Within ωB97M(2) with measured sublimation enthalpies, deposition of solid Mo from gaseous Mo(CH2CHCHCH2)3 and H2O2 by Mo(CH2CHCHCH2)3 + 12 H2O2 → Mo + 12 CO2 + 21 H2, with all other species gaseous (remark: the same calculation in ωB97M-V missed its lab check) is found to have a reaction enthalpy at 298 K of -35.67 eV. Within CCSD(T) with measured sublimation enthalpies, the reaction Rh(CH2CHCH2)(CO)2(g) + 3 (CH3)2NNH2(g) → Rh(s) + 3 CH3NCH2(g) + 3 HCN(g) + 2 CO(g) + 11/2 H2(g) is found to have a reaction enthalpy at 298 K of 3.75 eV. Within ωB97M(2) with measured sublimation enthalpies, the reaction Ru(CH2CHCHCH2)(PhEt)(g) + 11/2 O2(g) → Ru(s) + PhEt(g) + 4 CO2(g) + 3 H2O(g) (PhEt: ethylbenzene) (remark: the same calculation in ωB97M-V missed its lab check) is found to have a reaction enthalpy at 298 K of -24.77 eV. deposition of solid Ir from gaseous IrF6 and CH3CH(CH3)OH by IrF6 + 3 CH3CH(CH3)OH → Ir + 3 CH3C(CH2)OH + 6 HF, with all other species gaseous was studied in CCSD(T) with measured sublimation enthalpies, where its reaction enthalpy at 298 K equals -4.56 eV.